{"compound": "VRuSi", "space_group": "I4mm", "method": "DFT (PBEsol)", "remark": "without LO-TO splitting", "top zone-centre optical mode [cm⁻¹]": 395}
{"compound": "Mg2ZnCu3", "space_group": "R-3m", "method": "LAK", "E_form [eV/atom]": -0.1}
{"compound": "Mo2TaSi3", "space_group": "Amm2", "method": "r2SCAN meta-GGA", "theoretical E_g [eV]": 0.0}
{"compound": "1T-NbTe2", "system": "-1% [1-100] uniaxial strain", "method": "r²SCAN+D3(BJ)", "DOS near E_F (about ±0.2 eV) [states/eV per atom]": 0.627, "Fermi velocity averaged over the Fermi surface [10⁵ m/s]": 4.585, "energy difference ΔE with respect to the unstrained lattice [meV/atom]": 0.776, "axial stress under uniaxial loading (tensile positive) [GPa]": -0.956}